Calculations on the aqueous cleavage of the Si-O bond of SiH2(SiH3)-OH (a cluster model of silicon) by F⁻ (3 further explicit waters, etchant at 1 mol/L, associative path) with ωB97M-V/SMD//B3LYP-D4 (remark: this method missed its lab check; the change with temperature is unreliable; rough, as its top isn't a saddle) yield a common logarithm of the transition-state theory (TST) rate per bond per second in 1 molar etchant at 80 °C of -1.6.

With r2SCAN ΔSCF on HSE06 geometries, we obtain for an O atom (bonded to 1 Ga at 1.84 Å, 1 Zn at 1.98 Å and 1 In at 2.04 Å; 2.6 Å from the defect's centre; 6.4 Å into the amorphous InGaZnO4 from the other interface) at an O vacancy with added F (charge +1; 6.3 Å into the amorphous InGaZnO4 from the interface) in a stack of amorphous InGaZnO4 with an amorphous Al2O3 overlayer (remark: atoms' shifts narrowly missed their lab check; one small model of the interface) an O 1s core-level shift (CLS) referenced to the same atom in the defect-free cell of 0.72 eV.

With DFT-r2SCAN, we obtain for a H–Ca defect pair (H_i–Ca_Hf) in monoclinic HfO2 (net spin 1 μB at charge +2 and 0 μB at charge +1) (remark: the same atoms are lower as another defect; one charge would lose its carrier to a band; such energies were too low in their lab check) a classical (Franck-Condon) emission energy for radiative electron capture at charge +2 of 3.72 eV.

With DFT-r2SCAN, we obtain for an O atom (bonded to 1 In and 3 Zn; 2.05 Å from the defect) at an O vacancy (charge +2; the missing O was bonded to 5 Zn; nearest metals Zn at 2.0 Å, Zn at 2.1 Å, Zn at 2.1 Å, Zn at 2.5 Å and Zn at 2.5 Å) in amorphous In-Zn mixed oxide with a molar In-to-Zn ratio of 1:2 (remark: such values missed their lab check; a learned potential made the glass; includes a lasting rearrangement of the glass) a ¹⁷O C_Q of -2.97 MHz and a ηQ of 0.58.

With LAK on r2SCAN geometries, we obtain for an In atom (bonded to 7 O; 2.95 Å from the defect) at interstitial H (charge -1; as H on metal; nearest metals Zn at 1.6 Å, In at 1.9 Å, Ga at 2.8 Å, In at 2.9 Å and Ga at 3.0 Å) in amorphous phase of In-Ga-Zn-O with 4:1:1 cation stoichiometry (remark: such values missed their lab check, which had only other elements; a learned potential made the glass; usually not the lowest form at this charge; includes a lasting rearrangement of the glass) a ¹¹⁵In C_Q of 236 MHz.

With HISS, we obtain for substitutional Ga on an Hf site near the amorphous HfO2/amorphous In3GaZn2O8 interface (2.0 Å into the amorphous HfO2 from interface 2, at a site bonded to 7 O) (remark: one site in one model; involves a charge at which the stack's own anions bond to each other; the same calculation in HSE06 missed its lab check) an effective correlation energy U for defect charge q = 0 of -1.03 eV.

With r2SCAN+rVV10, we obtain for the reaction Si-O + H2 → Si-H + H-O of one molecule with one Si-O bond in Si30B8O72 model of borosilicate glass with four B for every 15 Si (at one 1.62 Å bond picked for a low transition state, with the attacked Si bonded to 4 O, and the leaving O to 1 B and 1 Si at an angle of 136° to the bond) (remark: the glass is a bond-switching model) a ΔZPE of the pre-reaction complex (vs. free molecule + bare glass) of 0.03 eV, a ZPE correction to the TS energy (relative to the gas-phase molecule and the empty glass) of 0.13 eV and a change in zero-point energy on reaction (from the free molecule and the empty glass) of 0.26 eV.

With r2SCAN+rVV10, we obtain for the band of the Hf-N stretch of N bonded to two C and Hf (mixed with the rock of CH3 bonded to N; 2 modes per cell) at the reacting site after the step Hf(NMe2)4 → Hf(NMe2)3* + NMe2* on pristine Al(111) slab (1.1 nm² cell) (remark: such values missed their lab check in r2SCAN+rVV10; the product may have lower forms) an intensity-weighted ⟨ν̃_harm⟩ of 532 1/cm and a harmonic wavenumber with deuterium substituted for hydrogen of 467 1/cm.